Calculated properties

* Pb5S2SeTe2 (I4mm, #107): HSE theoretical smallest direct gap 1.030 eV, median energy of the optical transitions 2.943 eV
* KAsS3 (Immm, #71): mBEEF theoretical smallest direct gap 1.635 eV
* Y3CuSnSe7 (P63, #173), keeping the La3CuSnSe7 lattice: CAM-B3LYP theoretical smallest direct gap 5.121 eV
* Sn4SiCGe4 (P1): HSE theoretical smallest direct gap 0.428 eV
* C6H7FO3 (P1, #1), at a pressure of 1 GPa: HSE06+D3 theoretical smallest direct gap 6.873 eV
* C4H4N8O2 (P21/c, #14), +1.2% uniaxial deformation along [001]: LDA theoretical smallest direct gap 2.345 eV
* K2Pt4SeS5 (Cm, #8), keeping the Rb2Pt4SeS5 lattice: r2SCANh theoretical smallest direct gap 2.092 eV
* C6H12N2O8 (P-1, #2), at a pressure of 2 GPa: HSE06+D3 theoretical smallest direct gap 5.720 eV
* C4H6N4O4 (R-3, #148), at a pressure of 2 GPa: HSE06+D3(BJ) theoretical smallest direct gap 4.380 eV
* InAlS3 (P63/mmc, #194), +2% biaxial strain parallel to (10-10): HSE06@PBE theoretical smallest direct gap 2.051 eV
* Cs2PbF6 (Fm-3m, #225), keeping the Cs2SnF6 lattice: HSE theoretical smallest direct gap 5.828 eV
* Li4UO5 (I4/m), +0.75% biaxial strain in the (001) plane: DD-r2SCANH theoretical smallest direct gap 5.087 eV
* ordered Ge0.125Si0.875 (R-3m, #166): r²SCAN theoretical smallest direct gap 1.443 eV
* RbNiO6I (P312, #149), keeping the KNiO6I lattice: LC-ωPBE theoretical smallest direct gap 8.555 eV
* KNaSrCaI6 (R3, #146), +2% uniaxial deformation along [11-20]: HSEsol theoretical smallest direct gap 4.852 eV
* LiLuTe2 (R-3m): HSE theoretical smallest direct gap 3.175 eV, hole mass (harmonic mean over directions) 0.352 m_e